Boltzmann equation in the hybrid HSE06 run on chalcopyrite copper aluminum disulfide finished: fractional contribution of the wave-like channel to κph at T = 300 K (BTE, HSE06 force constants) = 2.23 %, κL,max/κL,min at 300 K (HSE06, BTE) = 1.02, smallest principal value of the HSE06 BTE lattice thermal conductivity tensor at 300 K = 5.99 W m-1 K-1, mode-averaged relative phonon linewidth ⟨Γ/ω⟩ (HSE06 + BTE, 300 K) = 2.58 %, average lattice thermal conductivity at 300 K (HSE06) = 6 W m-1 K-1
Boltzmann equation in the hybrid HSE06 run on cubic Ba2SrSeO6 [Fm-3m] finished: fractional contribution of the wave-like channel to κph at T = 300 K (BTE, HSE06 force constants) = 9.00 %, κL,max/κL,min at 300 K (HSE06, BTE) = 1.00, smallest principal value of the HSE06 BTE lattice thermal conductivity tensor at 300 K = 2.58 W m-1 K-1, mode-averaged relative phonon linewidth ⟨Γ/ω⟩ (HSE06 + BTE, 300 K) = 2.70 %, average lattice thermal conductivity at 300 K (HSE06) = 2.58 W m-1 K-1
Boltzmann equation in the hybrid HSE06+D3 run on monoclinic BiTeSe [C2/m] (remark: relaxed again to an a axis 10% shorter than its try's) finished: fractional contribution of the wave-like channel to κph at T = 300 K (BTE, HSE06 force constants) = 6.86 %, mode-averaged relative phonon linewidth ⟨Γ/ω⟩ (HSE06 + BTE, 300 K) = 4.09 %
Boltzmann equation in the hybrid HSE06 run on CaTaO2N [Pmc21] finished: fractional contribution of the wave-like channel to κph at T = 300 K (BTE, HSE06 force constants) = 18.00 %, κL,max/κL,min at 300 K (HSE06, BTE) = 1.27, smallest principal value of the lattice thermal conductivity tensor at 300 K (HSE06) = 3.19 W m-1 K-1, mode-averaged relative phonon linewidth ⟨Γ/ω⟩ (HSE06 + BTE, 300 K) = 2.70 %, average lattice thermal conductivity at 300 K from the Boltzmann transport equation (HSE06) = 3.73 W m-1 K-1
Boltzmann equation in the hybrid HSE06 run on SrFeN2 [P-1] finished: fractional contribution of the wave-like channel to κph at T = 300 K (BTE, HSE06 force constants) = 11.32 %, mode-averaged relative phonon linewidth ⟨Γ/ω⟩ (HSE06 + BTE, 300 K) = 2.96 %
Boltzmann equation in the hybrid HSE06 run on trigonal Y2ScN3 [P-3m1] finished: fractional contribution of the wave-like channel to κph at T = 300 K (BTE, HSE06 force constants) = 3.81 %, κL,max/κL,min at 300 K (HSE06, BTE) = 1.06, smallest principal value of the HSE06 BTE lattice thermal conductivity tensor at 300 K = 11.95 W m-1 K-1, mode-averaged relative phonon linewidth ⟨Γ/ω⟩ (HSE06 + BTE, 300 K) = 2.02 %, average lattice thermal conductivity at 300 K from the Boltzmann transport equation (HSE06) = 12.47 W m-1 K-1, κl,avg (HSE06, T = 300 K, grain size 50 nm) = 7.8 W m-1 K-1
Boltzmann equation in the hybrid HSE06 run on Ag2CdGeTe4 [I-42m] finished: fractional contribution of the wave-like channel to κph at T = 300 K (BTE, HSE06 force constants) = 6.69 %, κL,max/κL,min at 300 K (HSE06, BTE) = 1.27, smallest principal value of the HSE06 BTE lattice thermal conductivity tensor at 300 K = 1.13 W m-1 K-1, mode-averaged relative phonon linewidth ⟨Γ/ω⟩ (HSE06 + BTE, 300 K) = 4.59 %, average lattice thermal conductivity at 300 K (HSE06) = 1.3 W m-1 K-1
Boltzmann equation in the hybrid HSE06 run on orthorhombic calcium scandate [Pnma] finished: fractional contribution of the wave-like channel to κph at T = 300 K (BTE, HSE06 force constants) = 10.29 %, κL,max/κL,min at 300 K (HSE06, BTE) = 2.39, smallest principal value of the HSE06 BTE lattice thermal conductivity tensor at 300 K = 4.64 W m-1 K-1, mean fractional phonon linewidth ⟨Γ/ω⟩ at T = 300 K from HSE06 = 1.9 %, average lattice thermal conductivity at 300 K from the Boltzmann transport equation (HSE06) = 6.80 W m-1 K-1
Boltzmann equation in the hybrid HSE06 run on La2SeF4 [R-3m] finished: fractional contribution of the wave-like channel to κph at T = 300 K (BTE, HSE06 force constants) = 14.00 %, κL,max/κL,min at 300 K (HSE06, BTE) = 1.16, smallest principal value of the HSE06 BTE lattice thermal conductivity tensor at 300 K = 2.13 W m-1 K-1, mode-averaged relative phonon linewidth ⟨Γ/ω⟩ (HSE06 + BTE, 300 K) = 4.30 %, average lattice thermal conductivity at 300 K (HSE06) = 2.36 W m-1 K-1
Boltzmann equation in the hybrid HSE06 run on murdochite-type Mg6MnO8 finished: fractional contribution of the wave-like channel to κph at T = 300 K (BTE, HSE06 force constants) = 4.20 %, mean fractional phonon linewidth ⟨Γ/ω⟩ at T = 300 K from HSE06 = 1.0 %
Boltzmann equation in the hybrid HSE06 run on MgGeP2 [I-42d] finished: fractional contribution of the wave-like channel to κph at T = 300 K (BTE, HSE06 force constants) = 0.88 %, κL,max/κL,min at 300 K (HSE06, BTE) = 1.14, smallest principal value of the HSE06 BTE lattice thermal conductivity tensor at 300 K = 23.18 W m-1 K-1, mode-averaged relative phonon linewidth ⟨Γ/ω⟩ (HSE06 + BTE, 300 K) = 0.67 %, average lattice thermal conductivity at 300 K (HSE06) = 24.23 W m-1 K-1
Boltzmann equation in the hybrid HSE06 run on Sc3CrO6 [R-3] finished: fractional contribution of the wave-like channel to κph at T = 300 K (BTE, HSE06 force constants) = 3.87 %, mode-averaged relative phonon linewidth ⟨Γ/ω⟩ (HSE06 + BTE, 300 K) = 0.97 %